With GFN1-xTB (tight binding), we obtain for Al6 As6 B1 P1 (Imm2, no. 44) a volume of 20.3 Å³ per atom.